Calculated properties

At the PBEsol level, rhombohedral Na2SrPbCl6 (R3) ([11-20]–[1-100] shear strain: +3.38%) (remark: without LO-TO splitting) shows a top optical phonon of 221 cm-1.
At the DSH level, monoclinic CuCdAlS3 (Cm) (-2% (001) biaxial strain) shows a calculated band gap of 2.6 eV.
At the HSE06 level, TiV2CN2 (P-3m1) (remark: without LO-TO splitting) shows a top optical phonon of 699 cm-1.
According to PET-OMat-S (machine-learned potential), trigonal PtSi4C4Sn (P3m1) has a bulk modulus of 158 GPa.
According to HSE06, rhombohedral CuSnAsTe (R3m) has a calculated band gap of 0.0 eV.
At the N12 level, tetragonal PdAu3 (I4/mmm) (remark: without LO-TO splitting) shows a top optical phonon of 170 cm-1.
At the PET-OMat-S (machine-learned potential) level, MgPt2Ga (P4/mmm) (remark: without LO-TO splitting) shows a top optical phonon of 286 cm-1.
According to PBEsol, monoclinic Sc7InO12 (Pm) (remark: doubtful) has a hole mass (harmonic mean over directions) of 1.059 m_e.